Relaxed structures from a DFT study of Al(CH3CH(CH2)CH3)2(EtCp) adsorbed on Al-terminated Ni2Al3(10-11)

They can include metastable forms and reference structures, such as a clean host or a free molecule. Learned potentials proposed many of the starting structures, and made any amorphous part.

A slab (Al97C15H27Ni48), relaxed in rev-vdW-DF2 with the first 80 atoms held:
187
Lattice="14.4624 0 0 -5.5086 13.3723 0 0 0 27.5" pbc="T T F"
Al 3.022 0.398 6
Al 11.372 2.069 6
Al 5.26 3.741 6
Al -0.852 5.412 6
Al 7.498 7.084 6
Al 1.386 8.755 6
Al 9.737 10.427 6
Al 3.625 12.099 6
Al 5.679 1.039 6.107
Al 8.526 1.554 6.054
Al -0.432 2.711 6.107
Al 2.414 3.226 6.054
Al 7.918 4.382 6.107
Al 10.764 4.897 6.054
Al 1.806 6.054 6.107
Al 4.652 6.569 6.054
Al 10.156 7.725 6.107
Al -1.46 8.24 6.054
Al 4.044 9.397 6.107
Al 6.891 9.912 6.054
Al -2.068 11.068 6.107
Al 0.779 11.583 6.054
Al 6.283 12.74 6.107
Al -5.333 13.255 6.054
Ni 1.365 1.507 7.418
Ni 9.716 3.178 7.418
Ni 3.604 4.85 7.418
Ni -2.508 6.521 7.418
Ni 5.842 8.193 7.418
Ni -0.27 9.864 7.418
Ni 8.081 11.536 7.418
Ni 1.969 13.207 7.418
Ni 10.133 0.478 7.528
Ni 4.022 2.149 7.528
Ni 12.372 3.821 7.528
Ni 6.26 5.492 7.528
Ni 0.148 7.164 7.528
Ni 8.498 8.835 7.528
Ni 2.386 10.507 7.528
Ni -3.725 12.178 7.528
Al 5.819 0.945 8.839
Al -0.292 2.617 8.839
Al 8.058 4.288 8.839
Al 1.946 5.96 8.839
Al 10.296 7.631 8.839
Al 4.184 9.303 8.839
Al -1.928 10.974 8.839
Al 6.423 12.646 8.839
Al 2.973 0.43 8.892
Al 8.477 1.587 8.946
Al 11.324 2.102 8.892
Al 2.365 3.258 8.946
Al 5.212 3.773 8.892
Al 10.716 4.929 8.946
Al -0.9 5.445 8.892
Al 4.604 6.601 8.946
Al 7.45 7.116 8.892
Al -1.508 8.273 8.946
Al 1.338 8.788 8.892
Al 6.843 9.944 8.946
Al 9.689 10.459 8.892
Al 0.73 11.616 8.946
Al 3.577 12.131 8.892
Al -5.381 13.287 8.946
Ni 10.275 0.383 10.257
Ni 4.163 2.054 10.257
Ni 12.514 3.726 10.257
Ni 6.402 5.397 10.257
Ni 0.29 7.069 10.257
Ni 8.64 8.74 10.257
Ni 2.529 10.412 10.257
Ni -3.583 12.083 10.257
Ni 12.932 1.025 10.366
Ni 6.82 2.696 10.366
Ni 0.708 4.368 10.366
Ni 9.058 6.04 10.366
Ni 2.946 7.711 10.366
Ni -3.166 9.383 10.366
Ni 5.185 11.054 10.366
Ni -0.927 12.726 10.366
Al 8.608 1.498 11.646
Al 2.498 3.168 11.65
Al 10.846 4.841 11.647
Al 4.73 6.52 11.646
Al -1.377 8.182 11.642
Al 0.864 11.53 11.644
Al -5.259 13.198 11.639
Al 5.785 0.966 11.724
Al -0.314 2.638 11.716
Al 8.032 4.309 11.721
Al 1.914 5.979 11.722
Al 7.389 7.138 11.747
Al 10.248 7.658 11.748
Al 4.162 9.318 11.719
Al 6.988 9.853 11.694
Al -1.946 10.985 11.703
Al 6.4 12.663 11.715
Al 2.933 0.45 11.779
Al 11.285 2.127 11.771
Al 5.18 3.8 11.787
Al -0.933 5.463 11.771
Al 1.303 8.814 11.773
Al 9.651 10.503 11.762
Al 3.539 12.156 11.775
Ni 13.099 0.931 13.175
Ni 6.993 2.578 13.198
Ni 0.894 4.246 13.204
Ni 9.237 5.934 13.216
Ni 3.111 7.593 13.194
Ni -3.011 9.255 13.191
Ni 5.343 10.955 13.183
Ni -0.759 12.603 13.206
Ni 1.281 1.549 13.295
Ni 9.633 3.224 13.267
Ni 3.522 4.907 13.28
Ni -2.567 6.559 13.253
Ni 5.776 8.273 13.292
Ni -0.339 9.925 13.264
Ni 7.993 11.573 13.268
Ni 1.88 13.267 13.275
Al 8.78 1.385 14.436
Al 2.683 3.047 14.44
Al 11.015 4.722 14.435
Al 4.937 6.402 14.405
Al -1.204 8.078 14.419
Al -2.152 11.088 14.43
Al 1.051 11.407 14.43
Al -5.119 13.068 14.409
Al 3.036 0.378 14.489
Al 5.613 1.082 14.49
Al 11.386 2.054 14.482
Al -0.496 2.754 14.479
Al 5.289 3.741 14.507
Al 7.854 4.439 14.466
Al -0.827 5.402 14.486
Al 1.75 6.096 14.487
Al 7.53 7.123 14.457
Al 1.405 8.745 14.486
Al 3.988 9.435 14.481
Al 9.685 10.348 14.499
Al 3.651 12.099 14.485
Al 6.251 12.781 14.482
Al 10.24 7.671 14.596
Al 6.985 9.867 14.635
C 9.699 8.216 16.514
C 7.72 9.694 16.584
C 9.276 9.72 16.619
Al -3.781 11.418 16.73
H 5.248 8.266 16.818
H 8.913 13.337 16.781
C 8.456 7.491 16.917
H -1.221 10.899 16.924
C 7.373 8.33 17.038
H 8.439 6.433 17.193
H 10.56 7.979 17.161
H 7.254 10.511 17.153
H 1.555 0.489 17.281
H -2.198 9.485 17.277
C -2.11 10.568 17.5
C -4.7 13.058 17.454
C 6.021 7.961 17.556
H 5.947 6.865 17.659
H 9.527 10.015 17.679
H 13.526 1.607 18.462
H 7.212 12.491 18.454
H -0.584 12.556 18.685
H 5.711 9.739 18.795
C 5.701 8.644 18.894
C -5.246 13.211 18.891
H 0.72 1.975 18.998
C -1.782 10.759 18.994
H 8.303 11.223 19.072
H -2.283 12.884 19.084
C -0.133 1.297 19.153
H 4.703 8.347 19.247
H -0.881 10.154 19.217
C 8.031 12.286 19.166
C -1.433 12.217 19.3
H -4.438 12.952 19.6
H 6.437 8.365 19.663
H -3.136 9.187 19.677
H -3.832 10.824 19.749
C -2.906 10.242 19.893
H -0.5 1.437 20.182
H 7.635 12.439 20.181
H -1.161 12.352 20.358
H -2.635 10.318 20.957

A slab (Al97C15H27Ni48), relaxed in rev-vdW-DF2 with the first 80 atoms held:
187
Lattice="14.4624 0 0 -5.5086 13.3723 0 0 0 27.5" pbc="T T F"
Al 3.022 0.398 6
Al 11.372 2.069 6
Al 5.26 3.741 6
Al -0.852 5.412 6
Al 7.498 7.084 6
Al 1.386 8.755 6
Al 9.737 10.427 6
Al 3.625 12.099 6
Al 5.679 1.039 6.107
Al 8.526 1.554 6.054
Al -0.432 2.711 6.107
Al 2.414 3.226 6.054
Al 7.918 4.382 6.107
Al 10.764 4.897 6.054
Al 1.806 6.054 6.107
Al 4.652 6.569 6.054
Al 10.156 7.725 6.107
Al -1.46 8.24 6.054
Al 4.044 9.397 6.107
Al 6.891 9.912 6.054
Al -2.068 11.068 6.107
Al 0.779 11.583 6.054
Al 6.283 12.74 6.107
Al -5.333 13.255 6.054
Ni 1.365 1.507 7.418
Ni 9.716 3.178 7.418
Ni 3.604 4.85 7.418
Ni -2.508 6.521 7.418
Ni 5.842 8.193 7.418
Ni -0.27 9.864 7.418
Ni 8.081 11.536 7.418
Ni 1.969 13.207 7.418
Ni 10.133 0.478 7.528
Ni 4.022 2.149 7.528
Ni 12.372 3.821 7.528
Ni 6.26 5.492 7.528
Ni 0.148 7.164 7.528
Ni 8.498 8.835 7.528
Ni 2.386 10.507 7.528
Ni -3.725 12.178 7.528
Al 5.819 0.945 8.839
Al -0.292 2.617 8.839
Al 8.058 4.288 8.839
Al 1.946 5.96 8.839
Al 10.296 7.631 8.839
Al 4.184 9.303 8.839
Al -1.928 10.974 8.839
Al 6.423 12.646 8.839
Al 2.973 0.43 8.892
Al 8.477 1.587 8.946
Al 11.324 2.102 8.892
Al 2.365 3.258 8.946
Al 5.212 3.773 8.892
Al 10.716 4.929 8.946
Al -0.9 5.445 8.892
Al 4.604 6.601 8.946
Al 7.45 7.116 8.892
Al -1.508 8.273 8.946
Al 1.338 8.788 8.892
Al 6.843 9.944 8.946
Al 9.689 10.459 8.892
Al 0.73 11.616 8.946
Al 3.577 12.131 8.892
Al -5.381 13.287 8.946
Ni 10.275 0.383 10.257
Ni 4.163 2.054 10.257
Ni 12.514 3.726 10.257
Ni 6.402 5.397 10.257
Ni 0.29 7.069 10.257
Ni 8.64 8.74 10.257
Ni 2.529 10.412 10.257
Ni -3.583 12.083 10.257
Ni 12.932 1.025 10.366
Ni 6.82 2.696 10.366
Ni 0.708 4.368 10.366
Ni 9.058 6.04 10.366
Ni 2.946 7.711 10.366
Ni -3.166 9.383 10.366
Ni 5.185 11.054 10.366
Ni -0.927 12.726 10.366
Al 8.604 1.506 11.647
Al 10.851 4.857 11.642
Al 4.731 6.528 11.642
Al -1.39 8.179 11.642
Al -5.262 13.2 11.642
Al 5.785 0.967 11.715
Al -0.326 2.629 11.732
Al 2.496 3.17 11.651
Al 8.037 4.307 11.705
Al 1.926 5.984 11.729
Al 7.401 7.139 11.734
Al 6.98 9.85 11.677
Al 9.646 10.5 11.724
Al -1.955 10.986 11.71
Al 0.852 11.524 11.652
Al 3.517 12.17 11.745
Al 2.932 0.449 11.782
Al 11.288 2.146 11.763
Al 5.176 3.806 11.78
Al -0.924 5.462 11.785
Al 10.242 7.669 11.76
Al 1.286 8.801 11.772
Al 4.125 9.339 11.765
Al 6.37 12.686 11.763
Ni 13.11 0.878 13.245
Ni 6.987 2.589 13.195
Ni 0.887 4.248 13.21
Ni 9.25 5.925 13.207
Ni 5.79 8.258 13.228
Ni -2.986 9.243 13.227
Ni 5.329 10.96 13.164
Ni 8.002 11.561 13.231
Ni -0.763 12.61 13.2
Ni 1.866 13.271 13.25
Ni 1.282 1.559 13.282
Ni 9.62 3.24 13.261
Ni 3.522 4.91 13.284
Ni -2.561 6.556 13.28
Ni 3.151 7.606 13.252
Ni -0.363 9.928 13.262
Al 8.763 1.377 14.424
Al 11.342 1.974 14.447
Al 2.671 3.054 14.438
Al 7.822 4.468 14.449
Al 11.05 4.675 14.424
Al 4.992 6.383 14.39
Al 7.582 7.195 14.4
Al -1.127 8.045 14.416
Al 9.671 10.319 14.385
Al 1.027 11.431 14.443
Al -5.036 13.018 14.397
Al 3.041 0.392 14.501
Al 5.627 1.075 14.484
Al -0.522 2.739 14.489
Al 5.271 3.724 14.498
Al -0.822 5.379 14.508
Al 1.731 6.134 14.479
Al 1.47 8.83 14.466
Al -2.178 11.123 14.456
Al 3.628 12.099 14.463
Al 10.204 7.682 14.58
Al 6.956 9.873 14.607
Al 4.153 9.37 14.661
Al 6.344 12.659 14.657
C 4.813 9.851 16.566
C 6.313 10.314 16.615
C 6.256 11.876 16.59
Al 8.137 8.892 16.814
H 9.985 10.705 16.965
C 4.078 11.078 16.989
H 10.408 0.957 17.075
H 7.646 6.368 17.123
C 4.885 12.185 17.074
H 4.619 8.99 17.226
H 7.061 12.348 17.173
H 6.182 7.313 17.291
H 3.029 11.066 17.295
H 10.499 9.136 17.532
C 7.24 7.271 17.618
C 9.68 9.878 17.644
H 6.665 10.055 17.649
C 10.019 0.124 17.692
H 8.921 0.229 17.712
H 9.031 12.435 18.544
H -2.949 11.642 18.759
H 11.681 0.201 19.116
C 10.583 0.26 19.116
H 9.096 5.816 19.085
C 7.292 7.038 19.142
C 9.722 10.443 19.078
H 7.725 11.353 19.094
C 8.777 11.631 19.258
H 6.668 6.148 19.358
H 9.405 7.538 19.389
H -2.617 9.999 19.356
C -3.307 10.852 19.442
H 10.297 1.229 19.551
C 8.713 6.709 19.604
H 5.661 8.419 19.596
H 7.284 9.124 19.796
H 9.414 9.654 19.787
H 4.691 12.834 19.769
C 6.691 8.205 19.927
H 8.854 12.051 20.273
H -3.246 11.24 20.471
H 8.749 6.514 20.687
H 6.659 7.988 21.006

A slab (Al97C15H27Ni48), relaxed in rev-vdW-DF2 with the first 80 atoms held:
187
Lattice="14.4624 0 0 -5.5086 13.3723 0 0 0 27.5" pbc="T T F"
Al 3.022 0.398 6
Al 11.372 2.069 6
Al 5.26 3.741 6
Al -0.852 5.412 6
Al 7.498 7.084 6
Al 1.386 8.755 6
Al 9.737 10.427 6
Al 3.625 12.099 6
Al 5.679 1.039 6.107
Al 8.526 1.554 6.054
Al -0.432 2.711 6.107
Al 2.414 3.226 6.054
Al 7.918 4.382 6.107
Al 10.764 4.897 6.054
Al 1.806 6.054 6.107
Al 4.652 6.569 6.054
Al 10.156 7.725 6.107
Al -1.46 8.24 6.054
Al 4.044 9.397 6.107
Al 6.891 9.912 6.054
Al -2.068 11.068 6.107
Al 0.779 11.583 6.054
Al 6.283 12.74 6.107
Al -5.333 13.255 6.054
Ni 1.365 1.507 7.418
Ni 9.716 3.178 7.418
Ni 3.604 4.85 7.418
Ni -2.508 6.521 7.418
Ni 5.842 8.193 7.418
Ni -0.27 9.864 7.418
Ni 8.081 11.536 7.418
Ni 1.969 13.207 7.418
Ni 10.133 0.478 7.528
Ni 4.022 2.149 7.528
Ni 12.372 3.821 7.528
Ni 6.26 5.492 7.528
Ni 0.148 7.164 7.528
Ni 8.498 8.835 7.528
Ni 2.386 10.507 7.528
Ni -3.725 12.178 7.528
Al 5.819 0.945 8.839
Al -0.292 2.617 8.839
Al 8.058 4.288 8.839
Al 1.946 5.96 8.839
Al 10.296 7.631 8.839
Al 4.184 9.303 8.839
Al -1.928 10.974 8.839
Al 6.423 12.646 8.839
Al 2.973 0.43 8.892
Al 8.477 1.587 8.946
Al 11.324 2.102 8.892
Al 2.365 3.258 8.946
Al 5.212 3.773 8.892
Al 10.716 4.929 8.946
Al -0.9 5.445 8.892
Al 4.604 6.601 8.946
Al 7.45 7.116 8.892
Al -1.508 8.273 8.946
Al 1.338 8.788 8.892
Al 6.843 9.944 8.946
Al 9.689 10.459 8.892
Al 0.73 11.616 8.946
Al 3.577 12.131 8.892
Al -5.381 13.287 8.946
Ni 10.275 0.383 10.257
Ni 4.163 2.054 10.257
Ni 12.514 3.726 10.257
Ni 6.402 5.397 10.257
Ni 0.29 7.069 10.257
Ni 8.64 8.74 10.257
Ni 2.529 10.412 10.257
Ni -3.583 12.083 10.257
Ni 12.932 1.025 10.366
Ni 6.82 2.696 10.366
Ni 0.708 4.368 10.366
Ni 9.058 6.04 10.366
Ni 2.946 7.711 10.366
Ni -3.166 9.383 10.366
Ni 5.185 11.054 10.366
Ni -0.927 12.726 10.366
Al 8.6 1.5 11.64
Al 2.486 3.167 11.645
Al 10.837 4.839 11.647
Al 4.731 6.505 11.648
Al -1.373 8.193 11.633
Al 6.984 9.867 11.639
Al 0.866 11.533 11.64
Al 5.799 0.954 11.709
Al -0.32 2.638 11.732
Al 8.026 4.309 11.721
Al 1.909 5.978 11.735
Al 10.273 7.649 11.698
Al 4.182 9.308 11.693
Al -1.961 10.999 11.731
Al -5.239 13.187 11.697
Al 2.939 0.463 11.756
Al 11.282 2.132 11.797
Al 5.171 3.791 11.781
Al -0.94 5.481 11.762
Al 7.411 7.147 11.771
Al 1.308 8.809 11.781
Al 9.649 10.476 11.754
Al 3.544 12.145 11.818
Al 6.378 12.679 11.751
Ni 13.079 0.926 13.16
Ni 6.971 2.584 13.188
Ni 0.89 4.236 13.229
Ni 9.224 5.944 13.192
Ni -2.606 6.592 13.244
Ni 3.125 7.589 13.213
Ni -2.977 9.262 13.179
Ni 5.381 10.938 13.176
Ni -0.748 12.588 13.194
Ni 1.276 1.524 13.28
Ni 9.621 3.249 13.268
Ni 3.519 4.896 13.282
Ni 5.762 8.251 13.274
Ni -0.334 9.909 13.275
Ni 8.021 11.597 13.252
Ni 1.876 13.266 13.266
Al 2.96 0.273 14.434
Al 8.755 1.404 14.413
Al 2.712 2.985 14.397
Al 11.003 4.743 14.426
Al -0.879 5.353 14.449
Al 4.915 6.39 14.424
Al 10.069 7.814 14.448
Al -1.19 8.038 14.412
Al 3.96 9.492 14.416
Al 7.197 9.745 14.403
Al 9.808 10.503 14.434
Al 1.094 11.396 14.422
Al 5.571 1.075 14.463
Al 5.285 3.733 14.5
Al 7.873 4.414 14.493
Al 1.728 6.082 14.503
Al 7.506 7.073 14.479
Al 1.402 8.723 14.493
Al -2.065 11.052 14.522
Al 11.367 2.074 14.56
Al -0.425 2.684 14.558
Al 3.696 12.145 14.558
Al 6.349 12.72 14.627
Al -5.265 13.176 14.656
C 12.031 1.646 16.47
H 4.564 9.103 16.476
C 13.907 0.031 16.602
C 12.346 0.115 16.588
C 13.358 2.308 16.753
C -0.106 1.364 16.975
Al 4.874 12.25 16.968
H 2.006 1.013 17.11
H -1.027 3.334 17.122
H 11.263 1.97 17.189
H 6.616 10.339 17.18
H 8.827 12.57 17.177
H 1.522 2.701 17.376
H 6.46 7.876 17.515
H 9.327 1.113 17.552
C 1.233 1.653 17.573
C 4.776 9.268 17.572
H 6.564 13.172 17.629
C 5.64 10.53 17.676
H 4.894 7.101 17.88
H 2.857 10.279 17.866
H 2.722 13.169 17.894
C 5.502 8.007 18.043
C 9.272 0.135 18.071
H 2.796 8.514 18.085
C 3.416 9.409 18.251
H 5.896 10.693 18.743
C 1.215 1.4 19.091
H 5.719 8.078 19.122
H 0.954 0.355 19.312
H 3.539 9.541 19.337
H 11.209 1.671 19.39
H 2.204 1.604 19.524
C 9.468 0.348 19.587
H 0.478 2.047 19.588
H 6.105 13.343 19.746
H 8.79 1.168 19.9
C 10.891 0.78 19.953
H 4.243 11.642 20.176
H 2.541 12.155 20.151
C 3.564 12.481 20.392
H 10.968 1.015 21.026
H 3.613 12.68 21.474

A slab (Al97C15H27Ni48), relaxed in rev-vdW-DF2 with the first 80 atoms held:
187
Lattice="14.4624 0 0 -5.5086 13.3723 0 0 0 27.5" pbc="T T F"
Al 3.022 0.398 6
Al 11.372 2.069 6
Al 5.26 3.741 6
Al -0.852 5.412 6
Al 7.498 7.084 6
Al 1.386 8.755 6
Al 9.737 10.427 6
Al 3.625 12.099 6
Al 5.679 1.039 6.107
Al 8.526 1.554 6.054
Al -0.432 2.711 6.107
Al 2.414 3.226 6.054
Al 7.918 4.382 6.107
Al 10.764 4.897 6.054
Al 1.806 6.054 6.107
Al 4.652 6.569 6.054
Al 10.156 7.725 6.107
Al -1.46 8.24 6.054
Al 4.044 9.397 6.107
Al 6.891 9.912 6.054
Al -2.068 11.068 6.107
Al 0.779 11.583 6.054
Al 6.283 12.74 6.107
Al -5.333 13.255 6.054
Ni 1.365 1.507 7.418
Ni 9.716 3.178 7.418
Ni 3.604 4.85 7.418
Ni -2.508 6.521 7.418
Ni 5.842 8.193 7.418
Ni -0.27 9.864 7.418
Ni 8.081 11.536 7.418
Ni 1.969 13.207 7.418
Ni 10.133 0.478 7.528
Ni 4.022 2.149 7.528
Ni 12.372 3.821 7.528
Ni 6.26 5.492 7.528
Ni 0.148 7.164 7.528
Ni 8.498 8.835 7.528
Ni 2.386 10.507 7.528
Ni -3.725 12.178 7.528
Al 5.819 0.945 8.839
Al -0.292 2.617 8.839
Al 8.058 4.288 8.839
Al 1.946 5.96 8.839
Al 10.296 7.631 8.839
Al 4.184 9.303 8.839
Al -1.928 10.974 8.839
Al 6.423 12.646 8.839
Al 2.973 0.43 8.892
Al 8.477 1.587 8.946
Al 11.324 2.102 8.892
Al 2.365 3.258 8.946
Al 5.212 3.773 8.892
Al 10.716 4.929 8.946
Al -0.9 5.445 8.892
Al 4.604 6.601 8.946
Al 7.45 7.116 8.892
Al -1.508 8.273 8.946
Al 1.338 8.788 8.892
Al 6.843 9.944 8.946
Al 9.689 10.459 8.892
Al 0.73 11.616 8.946
Al 3.577 12.131 8.892
Al -5.381 13.287 8.946
Ni 10.275 0.383 10.257
Ni 4.163 2.054 10.257
Ni 12.514 3.726 10.257
Ni 6.402 5.397 10.257
Ni 0.29 7.069 10.257
Ni 8.64 8.74 10.257
Ni 2.529 10.412 10.257
Ni -3.583 12.083 10.257
Ni 12.932 1.025 10.366
Ni 6.82 2.696 10.366
Ni 0.708 4.368 10.366
Ni 9.058 6.04 10.366
Ni 2.946 7.711 10.366
Ni -3.166 9.383 10.366
Ni 5.185 11.054 10.366
Ni -0.927 12.726 10.366
Al 8.602 1.508 11.638
Al 2.493 3.185 11.649
Al 10.839 4.83 11.644
Al -1.382 8.195 11.637
Al 6.968 9.851 11.642
Al 5.798 0.968 11.709
Al -0.329 2.648 11.741
Al 8.013 4.309 11.739
Al 1.91 5.984 11.744
Al 4.743 6.505 11.679
Al 10.271 7.649 11.705
Al -1.96 10.989 11.703
Al 0.876 11.506 11.711
Al 3.542 12.19 11.741
Al 6.403 12.654 11.716
Al -5.252 13.2 11.656
Al 2.931 0.466 11.766
Al 11.29 2.116 11.787
Al 5.165 3.793 11.755
Al -0.954 5.47 11.761
Al 7.419 7.145 11.753
Al 1.292 8.809 11.793
Al 4.136 9.341 11.761
Al 9.646 10.482 11.779
Ni -0.79 12.638 13.146
Ni 13.101 0.906 13.216
Ni 7.016 2.565 13.21
Ni 0.893 4.267 13.241
Ni 9.23 5.91 13.179
Ni 3.101 7.624 13.155
Ni 5.775 8.209 13.231
Ni -2.993 9.258 13.22
Ni -0.365 9.935 13.215
Ni 5.372 10.912 13.22
Ni 1.28 1.566 13.276
Ni 9.64 3.209 13.289
Ni 3.537 4.919 13.276
Ni -2.612 6.589 13.253
Ni 7.991 11.596 13.29
Ni 1.854 13.247 13.261
Al 8.862 1.259 14.389
Al 2.712 3.053 14.41
Al 5.324 3.796 14.43
Al 11.015 4.741 14.43
Al 7.455 6.985 14.439
Al -1.112 8.048 14.38
Al 7.184 9.68 14.402
Al 3.482 11.89 14.389
Al 6.096 12.805 14.44
Al -5.087 13.093 14.448
Al 3.027 0.385 14.475
Al 5.609 1.093 14.479
Al 11.416 2.085 14.507
Al -0.472 2.758 14.512
Al 7.912 4.379 14.523
Al -0.848 5.418 14.451
Al 10.042 7.773 14.452
Al 9.764 10.437 14.486
Al -2.098 11.102 14.469
Al 1.792 6.132 14.557
Al 4.768 6.488 14.601
Al 1.46 8.9 14.584
Al 4.169 9.308 14.642
Al 0.803 11.544 14.648
C 3.736 8.614 16.521
C 2.047 6.802 16.551
C 2.186 8.357 16.602
H -1.397 9.266 16.643
C 4.34 7.25 16.761
C 3.349 6.287 16.935
H 2.928 4.185 16.974
Al 0.935 10.264 17
H 1.189 6.382 17.091
H 5.354 7.116 17.15
H 4.072 9.337 17.281
H 4.602 4.603 17.385
C 3.553 4.923 17.512
C -0.933 9.75 17.536
H -1.435 10.74 17.591
H 1.881 8.593 17.658
H 3.191 11.205 17.747
H -1.116 7 17.761
H 1.94 12.424 17.833
H -3.336 8.407 17.993
C 2.166 11.379 18.127
C -0.815 7.492 18.704
H 0.284 7.475 18.759
C -1.362 8.919 18.758
C -2.891 8.891 18.88
H -3.304 9.91 18.942
C 3.175 4.903 19.004
H 2.122 5.186 19.149
H 3.32 3.896 19.419
H -1.2 6.884 19.537
H 3.798 5.606 19.575
H -0.963 9.4 19.672
H 3.257 9.39 19.721
C 2.153 11.28 19.663
H -3.219 8.332 19.77
H 1.49 9.211 19.875
H -0.018 11.357 19.868
H 0.774 12.945 19.959
H 3.001 11.877 20.055
C 2.351 9.843 20.154
C 0.873 11.886 20.244
H 2.444 9.801 21.25
H 0.86 11.826 21.343
